First-principles data

1. otherwise H-terminated Si(001)-(2×1) with nonrebonded SB steps, reaction SiH3* + H* → SiH2* + H2(g) (elimination from an adsorbed fragment; the group's H leaves with the other site's H) at two neighbouring atoms of a step's edge (Si-SiH3 and Si-H), periodic surface cell, 4.73 nm²: r2SCAN+rVV10 H-H distance at the transition state (a bond that the reaction forms) 0.79 Å, Si-H distance at the transition state (a bond that the reaction breaks, shorter of two) 2.25 Å, Si-H distance at the transition state (a bond that the reaction breaks, longer of two) 2.28 Å, lower bound on the transition state's imaginary frequency 399 cm-1
2. H-covered Si(001)-2×1 with one As atom in place of the first atom's dimer partner, reaction H* + H* → H2(g) (recombinative desorption) at neighbouring atoms of two dimers in one row (Si-H and Si-H), As site unoccupied by H, 2.36 nm² periodic cell: r2SCAN+rVV10 H-H distance at the transition state (a bond that the reaction forms) 0.80 Å, Si-H distance at the transition state (a bond that the reaction breaks, shorter of two) 2.29 Å, Si-H distance at the transition state (a bond that the reaction breaks, longer of two) 2.31 Å, lower bound on the transition state's imaginary frequency 307 cm-1
3. methylated amorphous SiO2 with 2.8 Si-CH3/nm² and 1.4 OH/nm² (model of SiOCH), reaction O-H* + SiH3(NSi2H6) → O-SiH2(NSi2H6)* + H2, simulation cell cross-section 1.45 nm²: r2SCAN+rVV10 (remark: one patch of a glass that a learned potential made; the slab may have a lower form) H-H distance at the transition state (a bond that the reaction forms) 1.23 Å, Si-O distance at the transition state (a bond that the reaction forms) 1.85 Å, O-H distance at the transition state (a bond that the reaction breaks) 1.08 Å, Si-H distance at the transition state (a bond that the reaction breaks) 1.70 Å, lower bound on the transition state's imaginary frequency 987 cm-1
4. β-Si3N4(0001) with 6.0 NH2 and 6.0 NH per nm², reaction N-H* + SiH3(NSi2H6) → N-SiH2(NSi2H6)* + H2 (first ligand exchange), 1.50 nm² cell: r2SCAN+rVV10 H-H distance at the transition state (a bond that the reaction forms) 1.17 Å, Si-N distance at the transition state (a bond that the reaction forms) 1.79 Å, N-H distance at the transition state (a bond that the reaction breaks) 1.20 Å, Si-H distance at the transition state (a bond that the reaction breaks) 2.64 Å, lower bound on the transition state's imaginary frequency 885 cm-1
5. hydrogen-covered AlN(000-1), reaction H(g) + H* → H2(g) (abstraction by a radical) at a surface N atom, 0.75 ML H coverage, 1.00 nm² surface cell: r2SCAN+rVV10 H-H distance at the transition state (a bond that the reaction forms) 0.87 Å, N-H distance at the transition state (a bond that the reaction breaks) 1.37 Å, lower bound on the transition state's imaginary frequency 965 cm-1